Computed values

Mg2Cd2SeS3 (P1) was studied in r²SCAN, where its hole effective mass m_h* harmonically averaged over directions equals 0.695 m_e, its maximum zone-centre vibrational frequency of the computational cell equals 356.3 1/cm and its alloy formation enthalpy from the Pc parent compounds MgCdSe2 and MgCdS2 equals 11.35 meV/atom.
Within MACE-MPA-0 (machine-learned potential), WRh2Cu (I4/mmm) is found to have a c44 of 127.0 GPa, a VRH Poisson's ratio of 0.328, a speed of sound (longitudinal, polycrystalline) of 5.454 km/s, a polycrystalline transverse sound velocity of 2.760 km/s and a Debye temperature from elastic wave velocities of 382.6 K.
BaPdPO6 (P312) was studied in r²SCAN, where its lowest q = 0 optical phonon frequency ν_opt (minus sign if imaginary) equals 93.77 1/cm.
Within CHGNet 0.3.0 (machine-learned potential), HfNbSi2O7 (C2) (remark: doubtful: it relaxed to a cell whose proportions differ from the given one's by over 8%) is found to have a lowest q = 0 optical phonon frequency ν_opt (minus sign if imaginary) of 84.17 1/cm.
ordered AlP0.5As0.5 (Pmc21) (fixed Al2PSb cell) was studied in HSE06, where its calculated bandgap equals 2.32 eV.
Within HSE06, RbLiZnS2 (C2/c) (ε_biax = +4.5% in the (100) plane) is found to have a calculated bandgap of 3.50 eV.
Within HISS, Ca3Cd2Cu2As4 (P-3m1) (-2.25% biaxial (11-20) strain at constant perpendicular cell length) is found to have a calculated bandgap of 1.09 eV.
Within GGA-PBEsol, CaCuSi2 (P63/mmc) is found to have a ΔH_f of -0.31 eV atom⁻¹.
NaAgF6 (R-3) (+2% uniaxial strain along [1-100]) was studied in M05-2X, where its calculated bandgap equals 7.25 eV.
Within GGA-PBEsol, Mg2ScPb (P4/mmm) is found to have a Debye temperature from elastic wave velocities of 306.4 K.
Within GGA-PBEsol, RbMgSbBr6 (P312) (remark: without LO-TO splitting) is found to have a maximum zone-center phonon frequency (no LO-TO splitting) of 249 1/cm.
Within WC, VPd3 (Pm-3m) (+2.25% uniaxial strain along [111], other dimensions held) (remark: not the ground state) is found to have a DOS within ~0.2 eV of E_F of 1.235 states/eV per atom, an average Fermi velocity of 2.135 10⁵ m/s, a spin polarization near E_F of 87.12 % and a largest on-site spin moment of 1.339 μB.
Zr2Pt2GaSb (I-42d) (under uniaxial strain of +2.4% in the [110] direction) was studied in r²SCAN, where its calculated bandgap equals 1.08 eV.
CsVTe3 (C2221) was studied in r²SCAN, where its DOS within ~0.2 eV of E_F equals 0.253 states/eV per atom.
Within GGA-PBEsol, NiAuBi2 (P-3m1) (fixed NiAuSn2 cell) (remark: doubtful: differences from other cells or methods may come from unequal k-meshes, smearings or other settings) is found to have a lowest q = 0 optical phonon frequency ν_opt (minus sign if imaginary) of 108.7 1/cm.
Within vdW-DF2, ordered In0.25Al0.75Sb (Pmm2) (under uniaxial strain of +0.8% in the [100] direction) is found to have a volume of 34.0 Å³ per atom.
Co2ZrGe2 (I4/mmm) was studied in HSE03, where its c33 equals 313.3 GPa, its c44 equals 101.2 GPa, its VRH Poisson's ratio equals 0.265, its speed of sound (longitudinal, polycrystalline) equals 6.174 km/s, its polycrystalline transverse sound velocity equals 3.492 km/s and its Debye temperature from elastic wave velocities equals 477.0 K.
Within r²SCAN, NaSe (P-62m) is found to have a volume of 25.1 Å³ per atom.
CsLiSeO4 (F-43m) was studied in GGA-PBEsol, where its m_e* equals 0.70 m_e.
La2AsTe (P4/mmm) was studied in sX-LDA, where its calculated bandgap equals 0.00 eV.
Within LDA, KBrF6 (R-3m) is found to have a calculated bandgap of 3.37 eV.
Within LDA, IrPt4 (I4/m) (+2% uniaxial strain along [110]) is found to have a DOS within ~0.2 eV of E_F of 1.518 states/eV per atom, a strain energy E_s of 4.355 meV/atom and a uniaxial stress (+ tensile, − compressive) of 4.535 GPa.
LaSc2Al3 (P4/mmm) was studied in r²SCAN, where its a equals 3.502 angstrom, its lattice parameter c equals 10.69 angstrom, its theoretical density equals 3.923 g/cm^3 and its average nearest-neighbor distance ⟨d_NN⟩ equals 2.991 angstrom.
Pt7Ag (Fm-3m) was studied in AM05, where its volume equals 15.0 Å³ per atom.